Computed values

- skutterudite BaFe₄Sb₁₂: RPBE net moment 0.11 μB per atom